rVV10 predicts that a freestanding sheet of BrINbO (+3% in-plane biaxial strain) has a strain energy E$_s$ of 14.81 meV per atom and an average in-plane stress σ$_{2D}$ (+ tensile, − compressive) of 2.096 N/m.
LDA gives MoSeTe (P$\bar{6}$m2, No. 187) ((0001) in-plane biaxial strain of -4.5%) (remark: without LO-TO splitting) an ω$_{max}$(Γ) of 354 cm⁻¹.
PBEsol gives willemite-II trisilicon tetranitride a lowest zone-center optical phonon frequency (negative if imaginary) of 273.1 cm⁻¹, a relative permittivity ε$_r$ (electronic contribution, averaged over directions) of 4.731, a static refractive index n(0) averaged over directions of 2.175 and a linear birefringence (e-ray index minus o-ray index) of 0.000. Measurements on Si3N4 (amorphous) find a refractive index of 1.99 (293 K). Measurements on Si3N4 (phase not stated) find an electronic permittivity of 4.
LDA predicts that cubic perovskite potassium tin triiodide (Pm$\bar{3}$m, No. 221) (remark: doubtful: the k-mesh, or the interpolation on it, may be too coarse) has a lowest zone-center optical phonon frequency (negative if imaginary) of -54.02 cm⁻¹.
PBEsol gives HfMoO$_4$ (Pc, No. 7) a mean distance d$_{avg}$ of the 7 nearest atoms from the Mo site of 2.073 Å.
PBEsol predicts that HgSe$_2$Te$_2$Zn$_3$ (Pmm2, No. 25) (under uniaxial strain of +1% in the [100] direction) has an a of 4.253 Å, a cell length b of 4.231 Å, a c lattice constant of 11.90 Å, a ρ$_{calc}$ of 6.283 g/cm³, a mean NN distance of 2.542 Å and a minimum first-shell coordination distance d$_{min}$ of Zn of 2.486 Å.
PBE gives NbTiGeSi<sub>3</sub> (C2, #5) (+1% uniaxial strain along [100]) a calculated VBM–CBM gap of 0.00 eV.
r2SCAN+D3(BJ) predicts that S$_8$TaW$_3$ (Pmm2, No. 25) ((010) in-plane biaxial strain of +1%) has a longest center-to-vertex distance in the W coordination polyhedron of 2.422 Å and a strain perpendicular to the (010) plane of -0.304 %.
PBE gives In2GaAlN4 (P3m1) (-0.5% biaxial strain in the (0001) plane) an electron band mass of 0.10 m₀.
CHGNet 0.3.0 (machine-learned potential) predicts that C$_6$GeSi$_5$ (P3m1, No. 156) (under uniaxial strain of -3% in the [11$\bar{2}$0] direction) has a cell volume per atom of 10.7 Å³ per atom.
PBE gives Ru4RhCoAl6 (P4mm) (+2.25% biaxial strain in the (001) plane) a strain energy E$_s$ of 14.64 meV per atom and a direction-averaged in-plane stress σ$_{ip}$ (positive for tension) of 7.367 GPa.
PBEsol gives GaZnInO4 (R3m) (on the lattice of GaCdInO4) an electron band mass of 0.15 m₀. In the lab, unstrained GaZnInO4 (amorphous) shows an electron mass of 0.34 m_e.
HSE06 predicts that Hg$_4$S$_7$SeZn$_4$ (P3m1, No. 156) (under uniaxial strain of -3% in the [0001] direction) has a calculated min. direct gap of 1.173 eV.
PBEsol gives P$_2$S$_6$Zr (Fdd2, No. 43) (in the TiP$_2$S$_6$ lattice) a hole effective mass m$_h$* harmonically averaged over directions of 1.513 m₀.
PBEsol gives Sr2BiTaO6 (Amm2) (-1% biaxial strain in the (010) plane) a longest center-to-vertex distance in the Bi coordination polyhedron of 2.324 Å and a strain perpendicular to the (010) plane of 0.951 %.
HSE06 gives diantimony triselenide (C2/m, No. 12) (remark: doubtful: the step to a band edge, which was taken from another method's bands, may not hold here) a calculated VBM–CBM gap of 0.54 eV. When Sb2Se3 (Pnma) is measured, the band gap is 1.2 eV (300 K).
EAM (force field) predicts that Co$_6$TaTi (P4/mmm, No. 123) (under uniaxial strain of -2% in the [100] direction) has a cell volume per atom of 12.4 Å³ per atom.
PBEsol gives a freestanding sheet of Hf$_3$S$_8$Sn (in the SnPt$_3$S$_8$ lattice) an electron affinity (EA) of 6.27 eV.
EAM (force field) gives Co$_2$FePd (P4/mmm, No. 123) (remark: without LO-TO splitting) an ω$_{max}$(Γ) of 268 cm⁻¹.
LDA predicts that Ag3Cu3Al2 (Pm) has a cell volume per atom of 13.7 Å³ per atom.
HSE06@PBE gives a freestanding sheet of Sb$_2$Se$_2$Te (ΔL/L$_0$ = +2.25% along the in-plane direction orthogonal to a shortest lattice vector, other dimensions clamped) a VBM depth below vacuum of 5.77 eV.
GW (G0W0@LDA) gives tetragonal perovskite lead(II) titanate a calculated min. direct gap of 4.405 eV.
PET-OMat-S (machine-learned potential) gives AgCoLaSi$_2$ (I$\bar{4}$m2, No. 119) a G$_{Hill}$ of 55.82 GPa, a Young's modulus E in the Hill approximation of 141.9 GPa, an elastic stiffness c11 of 162.8 GPa, an elastic stiffness c12 of 64.76 GPa, an elastic stiffness c13 of 80.11 GPa and an elastic stiffness c33 of 155.2 GPa.
PBE+D3(BJ) gives NbSe$_3$Te$_5$W$_3$ (Pm, No. 6) a cell volume per atom of 23.0 Å³ per atom.